Pca2₁ HfO2 with 6.25% Ce on the cation sites, (111) film with εxx = εyy = +2% in the film plane, one Hf30Ce2O64 SQS supercell, homogeneous reversal via space group Pbcm, O atoms traversing the cation planes
functional: DFT-LDA
remark: not checked against measurements
switching barrier: 176.4 meV per formula unit
energy of the reversed state relative to the start, with the dopants left in place: -6.5 meV per formula unit
spontaneous polarization (half the charge switched along c): 71.9 μC/cm²

reaction HMe-amd* → Me-amd* + H* on Cu(111), HMe-amd: N,N'-dimethylacetamidine, Me-amd: N,N'-dimethylacetamidinate
functional: harmonic transition-state theory on RPBE//rev-vdW-DF2
log10 of the forward rate constant in s⁻¹ (200 °C): 2.9
log10 of the forward rate constant in s⁻¹ (300 °C): 4.6
log10 of the forward rate constant in s⁻¹ (400 °C): 5.8
log10 of the backward rate constant in s⁻¹ (300 °C, per site at unit coverages): 6.2
log10 of the reaction probability per collision from the gas (300 °C): -14.2

bare W(110) surface, surface W atom (bonded to 10 W, and to O of the adsorbate; level with the adsorbate-free surface's top heavy atom; one of 3 alike) beside intact adsorbed HCOOH, areal coverage of 0.88 per square nanometer
functional: RPBE ΔSCF on r²SCAN+rVV10 geometries
remark: its lab check passed, but had no case like this
core-level W 4f7/2 binding energy (from the Fermi level, calibrated to one measured line): 31.38 eV
core-level W 4f7/2 binding-energy shift (relative to the substrate's own line): -0.02 eV

Al (space group Fm-3m), cleavage through a sheet of Cd on Al sites in the (111) plane, 3.63 Cd per nm² or 1 per 4 primitive cells of the plane, neutral cell, cut between atomic planes 2.30 Å apart
functional: r2SCAN meta-GGA
rigid separation energy (rigidly separated, far apart): 1.593 J/m²

AgCl(100), reaction Ag* + NH3(g) → Ag(NH3)* at a top Ag atom (originally bonded to 4 Cl), 1.81 nm² cell
functional: HSE06-D3(BJ)//r²SCAN+rVV10
remark: not checked against measurements; the whole slab distorted, so it may not be the real surface
reaction energy of the ligand's uptake: -0.65 eV

Li⁻ + I channel of DEA to gaseous LiI
functional: r²SCAN-D4//ωB97X-D3(BJ)
remark: not checked against measurements
thermochemical threshold energy at 0 K: 3.03 eV

CF2⁻ formation through loss of neutral CF in DEA to gaseous C2F3, parent molecule: trifluorovinyl radical
functional: ωB97M-V//ωB97X-D3(BJ)
remark: not checked against measurements
thermochemical threshold energy at 0 K: 2.52 eV

gas-phase dissociative ionization e⁻ + tBuSH → (CH3)2CSH⁺ + CH3 + 2 e⁻, parent molecule: tert-butanethiol
functional: r²SCAN-D4//ωB97X-D3(BJ)
remark: not checked against measurements
thermochemical threshold energy at 0 K: 9.58 eV

4H-silicon carbide (space group P6_3mc, no. 186), Al_Si–O_i complex, 4H polytype, charge 0, spin 1/2, on the quasi-cubic site of Si, about Cs symmetry, nucleus: Si with 4 C at 1.87 to 1.89 Å, 4.48 Å from the atom with the most spin, mean of 2 alike
functional: PBEsol on HSE06 geometries
net spin on the atom (in its Voronoi cell): 0.009 electrons

single Bi adatom on a free-standing pristine 1T-ZrS2 monolayer
functional: HSE06+rVV10 on r²SCAN+rVV10 geometries
remark: the same calculation in r2SCAN+rVV10 missed its lab check; may not be converged
binding energy (at its deepest site, against the free atom, positive if bound): 0.57 eV
energy relative to the free atom (at the transition state for passing through): 2.95 eV

dititanium nitride (space group P4_2/mnm, no. 136), F_i, energetically preferred site, F with 6 Ti and 2 N neighbors, referenced to F2 gas
functional: RPBE on rescaled r²SCAN geometries
remark: not checked against measurements
solution energy (without zero-point energy): -2.05 eV
solution energy (with zero-point energy from r2SCAN): -2.02 eV

gaseous bis(cyclopentadienyl)ruthenium (RuCp2), C atom (bonded to H, 2 C and Ru; one of 10 alike), isolated-molecule calculation
functional: r²SCAN on r²SCAN+rVV10 geometries
Bader charge of C (ground state): -0.07 e
Bader charge of C (with the core hole, counting its charge): -1.21 e